DFT results

According to HSE06@PBE, ordered Ge1.5Si1.5N4 [#166] (-1.2% uniaxial strain along [0001]) has a calculated smallest direct gap of 4.120 eV.
At the DFT (r2SCAN) level, Bi2K [#227] shows a density of 6.988 g/cm³, a mean distance to the nearest neighbour of 3.568 Å, a lattice constant a of 9.542 Å and a mean distance from the K site to its 16 nearest neighbours of 4.000 Å. When it is measured, a = 9.52 Å (cF24).
According to DFT (PBE), Nb2VTaO10 [#1] has a volume of 13.8 Å³ per atom.
At the PET-OMat-S (machine-learned potential) level, Ge3Si5 [Pmm2] (+3% biaxial strain in the (001) plane) (remark: without LO-TO splitting) shows a top optical phonon of 458 cm⁻¹.
At the DFT (PBE) level, NiIrSr2O6 [#87] (at 8 GPa) (remark: doubtful) shows a spin polarisation near the Fermi level of 27.53 %.
According to DFT (PBE), cubic ZrPbO3 has an elastic Debye temperature of 427.5 K.
According to rev-vdW-DF2, HfSnS4 [C2/m] (remark: doubtful) has a density of states within about 0.2 eV of the Fermi level of 0.117 states/eV per atom.
According to DFT (r2SCAN), In3Sc4N7 [#12] has a static permittivity of 40.9.
At the DFT (PBE) level, Al6P2As3Sb [#8] (remark: doubtful: it includes the strain energy of another functional's geometry) shows an energy of formation of -0.45 eV per atom.
At the Stillinger-Weber (force field) level, Cd3HgTe4 [P3m1] (-0.5% biaxial strain in the (0001) plane) shows a volume of 33.7 Å³ per atom.
According to DFT (PBEsol), TaK2SbO6 [#225] has a calculated smallest direct gap of 2.673 eV.
According to DFT (PBEsol), Ga2AlN3 [Immm] (-0.5% uniaxial strain along [001]) has a volume of 9.0 Å³ per atom.
According to DFT (PBE), CoNiNa2As2 [#115] (-0.75% biaxial strain in the (110) plane) has a net moment of 0.28 μB per atom.
According to r²SCAN+rVV10, ordered Hf0.75Zr0.25O2 [#2] has a volume of 11.0 Å³ per atom.
According to SevenNet-0 (machine-learned potential), NbP [#109] has a volume of 16.2 Å³ per atom.
According to DFT (r2SCAN), Cu2Ni2Co [#160] has a density of states within about 0.2 eV of the Fermi level of 0.803 states/eV per atom, a spin polarisation near the Fermi level of -60.59 % and a largest spin moment on one atom of 1.910 μB.